Computed values

At the r2SCAN level, palladium on the iridium site (Pd_Ir) (site 1 of 2) in Ta-W-Ir-Co compound TaWIr3Co3 (Amm2) (1 out of 12) shows a spin polarisation near the Fermi level of -17.67 % and a largest spin moment on one atom of 1.374 μB. At the r2SCAN level, Eu substituting for Sr in SrCaN4 (C2) (1 in 4) shows a spin polarisation near the Fermi level of 1.19 %, a net spin moment of the cell of 6.194 μB and a largest spin moment on one atom of 6.529 μB. At the r2SCAN level, Cr substituting for W (site 1 of 2) in MgW4Ir5 (P4/mmm) (1 in 16) shows a spin polarisation near the Fermi level of -2.91 % and a largest spin moment on one atom of 2.014 μB. At the r2SCAN level, the (110) facet of Fe-Pt-Ni compound Fe3PtNi2 (P4/mmm) (t_film = 5.5 Å) (remark: doubtful) shows a spin polarisation near the Fermi level of -59.20 %. According to r2SCAN, iron on the nickel site (Fe_Ni) in Ni2As (nickel arsenide) (Fm-3m) (1 out of 16) (remark: doubtful) has a spin polarisation near the Fermi level of -2.67 % and a net spin moment of the cell of 4.395 μB. At the r2SCAN level, a neutral aluminum-on-nickel antisite defect (Al_Ni) (site 2 of 3) in Rh-Co-Ni-Al compound RhCo2Ni3Al6 (Amm2) (simulation box of 24 atoms) shows a spin polarisation near the Fermi level of 3.20 %, a net spin moment of the cell of 2.675 μB and a largest spin moment on one atom of 0.821 μB. According to r2SCAN, a neutral manganese vacancy (V_Mn) in LaMnRuC2 (lanthanum manganese ruthenium carbide) (I-4m2) (simulation box of 25 atoms) has a spin polarisation near the Fermi level of -5.73 %, a net spin moment of the cell of 5.175 μB and a largest spin moment on one atom of 1.894 μB. At the r2SCAN+rVV10 level, a neutral Zn-on-Ni antisite (site 2 of 2) in Ni6ZnSn (P-6m2) (24-atom cell) (remark: doubtful) shows a spin polarisation near the Fermi level of -23.50 % and a net spin moment of the cell of 2.343 μB. According to r2SCAN, Fe substituting for Zn (6-fold site) in Hf3Zn3N (Fd-3m) (1 in 12) has a spin polarisation near the Fermi level of 5.11 % and a net spin moment of the cell of 0.163 μB. At the HISS level, the (110) facet of Fe2AlSi (iron aluminum silicide) (P4/mmm) (t_film = 3.9 Å) (remark: doubtful) shows a spin polarisation near the Fermi level of 35.81 %. At the WC level, cobalt on the palladium site (Co_Pd) in SrPdAs (strontium palladium arsenide) (P63/mmc) (1 out of 8) shows a spin polarisation near the Fermi level of -16.48 %, a net spin moment of the cell of 2.608 μB and a largest spin moment on one atom of 1.651 μB. According to r2SCAN, a neutral palladium vacancy (Vac_Pd) (site 2 of 4) in Ta-V-Pd compound Ta2VPd9 (P4/mmm) (simulation box of 24 atoms) (remark: not the ground state) has a spin polarisation near the Fermi level of 29.65 %, a net spin moment of the cell of 6.104 μB and a largest spin moment on one atom of 2.424 μB. At the r2SCAN level, Ni substituting for V (site 1 of 4) in ZrTiV2N4 (R3m) (25% Ni) shows a spin polarisation near the Fermi level of 25.83 % and a largest spin moment on one atom of 1.357 μB. At the BLYP level, a neutral Sr vacancy (9-fold site) in Sr2LaCoMnO7 (I4mm) (48-atom cell) (remark: doubtful) shows a spin polarisation near the Fermi level of -40.22 % and a net spin moment of the cell of 16.78 μB. At the HSE06 level, full-Heusler Co2FeSi (remark: doubtful) shows a spin polarisation near the Fermi level of 99.86 %. According to PBEsol, Ba3Ru2O8 (R-3m) has a spin polarisation near the Fermi level of -44.87 % and a largest spin moment on one atom of 0.563 μB. At the PBEsol level, Ni substituting for Pt (site 3 of 3) in Pt5Au (P4/mmm) (5% Ni) shows a spin polarisation near the Fermi level of -7.17 %, a net spin moment of the cell of 1.857 μB and a largest spin moment on one atom of 0.784 μB. At the r2SCAN level, the (100) facet of Fe-Pt-Ni compound Fe4Pt4Ni (I4/mmm) (t_film = 4.0 Å) (remark: doubtful) shows a spin polarisation near the Fermi level of -61.90 %. At the r2SCAN level, a neutral arsenic vacancy (V_As) in Ba2MnZn2As2O2 (I4/mmm) (simulation box of 36 atoms) (remark: doubtful) shows a spin polarisation near the Fermi level of -25.61 %. At the r2SCAN level, the (100) facet of Ta-Co compound Ta5Co (C2/m) (t_film = 9.6 Å) shows a spin polarisation near the Fermi level of 1.29 % and a largest spin moment on one atom of 1.573 μB. According to HSE06, HfNb2TiO8 (hafnium niobium titanium oxide) (C2) (remark: doubtful) has a spin polarisation near the Fermi level of 3.68 %. At the PBEsol level, the Fe-Co-Al compound Fe7Co2Al3 (Immm) shows a spin polarisation near the Fermi level of -51.00 %, a shear modulus (Hill average) of 71.70 GPa, a Young's modulus (Hill average) of 191.8 GPa, a highest zone-centre vibration of the computed cell of 384.9 cm⁻¹, a largest spin moment on one atom of 2.422 μB and an energy of mixing from Fe3Al and Co3Al in the Fm-3m structure of 29.83 meV/atom. According to r2SCAN, the Co-Ni-Cu compound Co7NiCu4 (P3m1) (remark: doubtful) has a spin polarisation near the Fermi level of -56.17 %. According to r2SCAN, the (100) facet of Fe-Co-Al compound Fe2Co2Al7 (C2/m) (t_film = 8.9 Å) (remark: doubtful) has a spin polarisation near the Fermi level of -16.37 %.